Computed values

Crystal, Space group, Case, Theory, Result
MgS2SeZn2, #156, biaxially strained by +1% in the (0001) plane, PET-OMat-S (machine-learned potential), strain-induced change in total energy 1.615 meV/atom; average in-plane stress (tensile positive) 1.143 GPa
In3Al2As5, R3m, "+4.5% uniaxial strain along [0001], other dimensions held", MACE-MPA-0 (machine-learned potential), strain-induced change in total energy 16.97 meV/atom; longitudinal stress in uniaxial tension (+) or compression (−) 4.303 GPa
NaLa2TaO6, P21/c, "-2.4% biaxial strain in the (010) plane, other dimensions held", CHGNet 0.3.0 (machine-learned potential), strain-induced change in total energy 10.90 meV/atom; average in-plane stress (tensile positive) -5.507 GPa
rhombohedral Bi2Te3, R-3m, -3% uniaxial strain along [11-20], GFN1-xTB (tight binding), strain-induced change in total energy 2.423 meV/atom; longitudinal stress in uniaxial tension (+) or compression (−) -0.840 GPa
CdIn4P4Se, #160, applied [1-100]–[11-20] shear of +2.4%, vdW-DF, strain-induced change in total energy 1.423 meV/atom; τ 0.661 GPa
ordered BeSnP0.5As1.5, #5, biaxially strained by -1.5% in the (001) plane, DFT-PBEsol, strain-induced change in total energy 4.151 meV/atom; average in-plane stress (tensile positive) -2.113 GPa
Cs2H4Mg, #139, biaxially strained by +1.2% in the (100) plane, MACE-MPA-0 (machine-learned potential), strain-induced change in total energy 0.758 meV/atom; average in-plane stress (tensile positive) 0.510 GPa
ordered Mg0.5Cd0.5O, #166, biaxially strained by +0.8% in the (0001) plane, DFT-PBEsol, strain-induced change in total energy 1.072 meV/atom; average in-plane stress (tensile positive) 2.092 GPa
magnesium telluride, #216, biaxially strained by +2.4% in the (001) plane, DFT-r2SCAN, strain-induced change in total energy 4.445 meV/atom; average in-plane stress (tensile positive) 0.857 GPa
MgNOSc, #123, "+2.4% [001] uniaxial strain, lateral dimensions fixed", SCAN, strain-induced change in total energy 6.187 meV/atom; longitudinal stress in uniaxial tension (+) or compression (−) 7.912 GPa
In3AsS3, Cm, +1.5% uniaxial strain along [001], DFT-r2SCAN, strain-induced change in total energy 0.956 meV/atom; longitudinal stress in uniaxial tension (+) or compression (−) 0.728 GPa
barium fluosilicate, #166, uniaxial [0001] strain of +2%, DFT (LDA), strain-induced change in total energy 2.161 meV/atom; longitudinal stress in uniaxial tension (+) or compression (−) 2.798 GPa
zinc monoxide, -, "+2% [11-20] uniaxial strain, lateral dimensions fixed", PET-OMat-S (machine-learned potential), strain-induced change in total energy 2.863 meV/atom; longitudinal stress in uniaxial tension (+) or compression (−) 3.704 GPa
B2Cr2In, #65, uniaxial [010] strain of +1.5%, SevenNet-l3i5 (machine-learned potential), strain-induced change in total energy 0.830 meV/atom; longitudinal stress in uniaxial tension (+) or compression (−) 1.578 GPa
Se2Te, #5, biaxially strained by -2.25% in the (010) plane, r2SCAN+D3(BJ), strain-induced change in total energy 5.407 meV/atom; average in-plane stress (tensile positive) -1.336 GPa
ordered Mg0.25Hg0.75S0.5Te0.5, #6, biaxially strained by +1.6% in the (001) plane, DFT-r2SCAN, strain-induced change in total energy 2.777 meV/atom; average in-plane stress (tensile positive) 0.939 GPa
NaCl-type stannous selenide, -, "-4.5% [111] uniaxial strain, lateral dimensions fixed", DFT-r2SCAN, strain-induced change in total energy 14.14 meV/atom; longitudinal stress in uniaxial tension (+) or compression (−) -3.765 GPa
SSeTlY, #187, uniaxial [0001] strain of -1.2%, PET-MAD-S 1.6 (machine-learned potential), strain-induced change in total energy 0.738 meV/atom; longitudinal stress in uniaxial tension (+) or compression (−) -0.721 GPa
zinc monoselenide, -, "+3% [001] uniaxial strain, lateral dimensions fixed", PET-OMat-S (machine-learned potential), strain-induced change in total energy 5.285 meV/atom; longitudinal stress in uniaxial tension (+) or compression (−) 2.335 GPa
Sc2Ni2Si, Immm, -2.25% biaxial strain in the (001) plane, SevenNet-l3i5 (machine-learned potential), strain-induced change in total energy 12.53 meV/atom; average in-plane stress (tensile positive) -5.936 GPa
Sb2Se2Te, R-3m, "-3% uniaxial strain along [11-20], other dimensions held", r2SCAN+D3(BJ), strain-induced change in total energy 7.329 meV/atom; longitudinal stress in uniaxial tension (+) or compression (−) -2.801 GPa
ordered Sc0.75Ga0.25N, #47, biaxially strained by +0.8% in the (010) plane, PET-OMat-S (machine-learned potential), strain-induced change in total energy 1.667 meV/atom; average in-plane stress (tensile positive) 2.944 GPa
Ga5AlP2As4, R3, +2.4% uniaxial strain along [1-100], DFT-r2SCAN, strain-induced change in total energy 4.923 meV/atom; longitudinal stress in uniaxial tension (+) or compression (−) 2.956 GPa
Cd2S3Se3Zn4, #156, biaxially strained by +1% in the (10-10) plane, Stillinger-Weber (force field), strain-induced change in total energy 1.791 meV/atom; average in-plane stress (tensile positive) 1.262 GPa
InS2Sc, #194, biaxially strained by -3% in the (0001) plane, PET-OMAD-S (machine-learned potential), strain-induced change in total energy 12.74 meV/atom; average in-plane stress (tensile positive) -3.336 GPa
GeSiC2, P-4m2, -1.2% biaxial strain in the (001) plane, DFT-r2SCAN, strain-induced change in total energy 4.518 meV/atom; average in-plane stress (tensile positive) -5.300 GPa
Rb2NaInI4, P2/m, +1.5% biaxial strain in the (100) plane, DFT-PBEsol, strain-induced change in total energy 0.861 meV/atom; average in-plane stress (tensile positive) 0.215 GPa
c-boron nitride, -, biaxially strained by -0.5% in the (111) plane, DFT-r2SCAN, strain-induced change in total energy 1.151 meV/atom; average in-plane stress (tensile positive) -5.551 GPa
burnt lime, -, "+1.6% [110] uniaxial strain, lateral dimensions fixed", DFT-PBEsol, strain-induced change in total energy 2.082 meV/atom; longitudinal stress in uniaxial tension (+) or compression (−) 3.377 GPa
wurtzite carborundum, -, applied [11-20]–[1-100] shear of +3.6%, PET-OMAD-S (machine-learned potential), strain-induced change in total energy 7.782 meV/atom; τ 6.676 GPa
CGaTa2 MAX phase, -, biaxially strained by -2.4% in the (0001) plane, SevenNet-l3i5 (machine-learned potential), strain-induced change in total energy 12.02 meV/atom; average in-plane stress (tensile positive) -5.617 GPa
CaSn2, P-3m1, +3% uniaxial strain along [11-20], DFT (LDA), strain-induced change in total energy 2.240 meV/atom; longitudinal stress in uniaxial tension (+) or compression (−) 0.773 GPa